Calculations on antimony monoiodide (P63/mmc) with WC (remark: doubtful) yield a mean Fermi speed of 7.422 10⁵ m/s.